{"compound": "orthorhombic TaNb6Au", "space_group": "Amm2, orthorhombic", "method": "r2SCAN meta-GGA", "remark": "metallic, and in good metals electrons carry most of the heat", "Pugh ratio (K/G)": 3.47, "vl [km/s]": 4.87, "shear sound velocity [km/s]": 2.22, "mean sound velocity vm [km/s]": 2.50, "Debye temperature [K]": 285, "minimum lattice thermal conductivity [W m-1 K-1]": 0.76}
{"compound": "tetragonal Sn5PSe4", "space_group": "I4/mmm, tetragonal", "method": "r2SCAN+rVV10", "remark": "metallic, and in good metals electrons carry most of the heat", "Pugh ratio (K/G)": 2.15, "vl [km/s]": 3.79, "shear sound velocity [km/s]": 2.03, "mean sound velocity vm [km/s]": 2.27, "Debye temperature [K]": 229, "minimum lattice thermal conductivity [W m-1 K-1]": 0.50}
{"compound": "tetragonal Pd4Si", "space_group": "P4/nbm, tetragonal", "method": "r2SCAN meta-GGA", "remark": "metallic, and in good metals electrons carry most of the heat", "Pugh ratio (K/G)": 4.36, "vl [km/s]": 4.71, "shear sound velocity [km/s]": 1.97, "mean sound velocity vm [km/s]": 2.23, "Debye temperature [K]": 270, "minimum lattice thermal conductivity [W m-1 K-1]": 0.79}
{"compound": "orthorhombic Ba2MnZrS5", "space_group": "Cmc21, orthorhombic", "method": "r2SCAN+rVV10", "Pugh ratio (K/G)": 1.91, "vl [km/s]": 4.44, "shear sound velocity [km/s]": 2.47, "mean sound velocity vm [km/s]": 2.75, "Debye temperature [K]": 280, "minimum lattice thermal conductivity [W m-1 K-1]": 0.61}
{"compound": "HfNb2B4", "space_group": "Immm", "method": "r2SCAN meta-GGA", "remark": "metallic, and in good metals electrons carry most of the heat", "Pugh ratio (K/G)": 1.19, "vl [km/s]": 7.95, "shear sound velocity [km/s]": 5.00, "mean sound velocity vm [km/s]": 5.51, "Debye temperature [K]": 743, "minimum lattice thermal conductivity [W m-1 K-1]": 2.1}
{"compound": "orthorhombic Sc6CoZn5", "space_group": "Cmmm, orthorhombic", "method": "r2SCAN meta-GGA", "remark": "metallic, and in good metals electrons carry most of the heat", "Pugh ratio (K/G)": 1.62, "vl [km/s]": 5.50, "shear sound velocity [km/s]": 3.20, "mean sound velocity vm [km/s]": 3.55, "Debye temperature [K]": 403, "minimum lattice thermal conductivity [W m-1 K-1]": 0.96}
{"compound": "wurtzite beryllium telluride", "method": "r2SCAN meta-GGA", "Pugh ratio (K/G)": 1.39, "vl [km/s]": 4.80, "shear sound velocity [km/s]": 2.91, "mean sound velocity vm [km/s]": 3.22, "Debye temperature [K]": 339, "minimum lattice thermal conductivity [W m-1 K-1]": 0.74}
{"compound": "rhombohedral HfZrZn17", "space_group": "R3m, rhombohedral", "method": "r2SCAN meta-GGA", "remark": "metallic, and in good metals electrons carry most of the heat", "Pugh ratio (K/G)": 1.62, "vl [km/s]": 4.97, "shear sound velocity [km/s]": 2.90, "mean sound velocity vm [km/s]": 3.21, "Debye temperature [K]": 391, "minimum lattice thermal conductivity [W m-1 K-1]": 1.0}
{"compound": "BaSrIn2Sn2", "space_group": "P63/mmc", "method": "r2SCAN meta-GGA", "remark": "metallic, and in good metals electrons carry most of the heat", "Pugh ratio (K/G)": 1.58, "vl [km/s]": 3.37, "shear sound velocity [km/s]": 1.97, "mean sound velocity vm [km/s]": 2.19, "Debye temperature [K]": 202, "minimum lattice thermal conductivity [W m-1 K-1]": 0.39}
{"compound": "triclinic Ca3AgC", "space_group": "P-1, triclinic", "method": "r2SCAN meta-GGA", "remark": "metallic, and in good metals electrons carry most of the heat", "Pugh ratio (K/G)": 2.23, "vl [km/s]": 3.67, "shear sound velocity [km/s]": 1.95, "mean sound velocity vm [km/s]": 2.18, "Debye temperature [K]": 214, "minimum lattice thermal conductivity [W m-1 K-1]": 0.46}
{"compound": "cubic CuCo4GaSe8", "space_group": "F-43m, cubic", "method": "r2SCAN meta-GGA", "Pugh ratio (K/G)": 1.91, "vl [km/s]": 5.03, "shear sound velocity [km/s]": 2.79, "mean sound velocity vm [km/s]": 3.11, "Debye temperature [K]": 352, "minimum lattice thermal conductivity [W m-1 K-1]": 0.85}
{"compound": "D019 MoCo3", "method": "r2SCAN meta-GGA", "remark": "metallic, and in good metals electrons carry most of the heat", "Pugh ratio (K/G)": 1.91, "vl [km/s]": 6.31, "shear sound velocity [km/s]": 3.51, "mean sound velocity vm [km/s]": 3.90, "Debye temperature [K]": 515, "minimum lattice thermal conductivity [W m-1 K-1]": 1.5}
{"compound": "cubic La3BiO", "space_group": "Pm-3m, cubic", "method": "r2SCAN+rVV10", "remark": "metallic, and in good metals electrons carry most of the heat", "Pugh ratio (K/G)": 2.67, "vl [km/s]": 3.74, "shear sound velocity [km/s]": 1.87, "mean sound velocity vm [km/s]": 2.10, "Debye temperature [K]": 212, "minimum lattice thermal conductivity [W m-1 K-1]": 0.48}
{"compound": "orthorhombic Y3RuRh2", "space_group": "Cmmm, orthorhombic", "method": "r2SCAN meta-GGA", "remark": "metallic, and in good metals electrons carry most of the heat", "Pugh ratio (K/G)": 2.51, "vl [km/s]": 4.75, "shear sound velocity [km/s]": 2.42, "mean sound velocity vm [km/s]": 2.72, "Debye temperature [K]": 299, "minimum lattice thermal conductivity [W m-1 K-1]": 0.73}
{"compound": "Sc4CoCu2Al", "space_group": "R-3m", "method": "r2SCAN meta-GGA", "remark": "metallic, and in good metals electrons carry most of the heat", "Pugh ratio (K/G)": 1.93, "vl [km/s]": 5.63, "shear sound velocity [km/s]": 3.11, "mean sound velocity vm [km/s]": 3.47, "Debye temperature [K]": 400, "minimum lattice thermal conductivity [W m-1 K-1]": 0.99}
{"compound": "Ca2Ag2In", "space_group": "P4/mbm", "method": "r2SCAN meta-GGA", "remark": "metallic, and in good metals electrons carry most of the heat", "Pugh ratio (K/G)": 2.73, "vl [km/s]": 3.52, "shear sound velocity [km/s]": 1.75, "mean sound velocity vm [km/s]": 1.96, "Debye temperature [K]": 199, "minimum lattice thermal conductivity [W m-1 K-1]": 0.46}